At the DD-PBE0 on HSE06 geometries level, the lutetium–tantalum complex ($\mathrm{Lu_{Hf}}$–$\mathrm{Ta_{Hf}}$) in monoclinic hafnium oxide [P2$_{1}$/c] (charge -1, spin 1/2, about C1 symmetry, nucleus: O with 3 Hf at 2.11 to 2.27 Å and 1 Ta at 2.20 Å, 2.2 Å from the atom with the most spin) shows a ¹⁷O isotropic hyperfine coupling constant of 0.40 MHz, a uniaxial hyperfine constant b of the oxygen-17 nucleus (A∥ = a + 2b) of -3.96 MHz and a Voronoi atomic spin population ρ of 0.040 electrons.

According to DD-PBE0 on HSE06 geometries, the fluorine–hafnium complex ($\mathrm{F_{O}}$–$\mathrm{Hf_{Al}}$) in alpha-alumina (charge +1, spin 1/2, about C1 symmetry, nucleus: O with 3 Al at 1.81 to 1.96 Å and 1 Hf at 2.12 Å, 2.12 Å from the atom with the most spin) has a ¹⁷O isotropic hyperfine coupling constant of -23.4 MHz, a uniaxial hyperfine constant b of the oxygen-17 nucleus (A∥ = a + 2b) of -8.04 MHz, an eQV_zz/h at the ¹⁷O nucleus of 2.39 MHz and a Voronoi atomic spin population ρ of 0.071 electrons.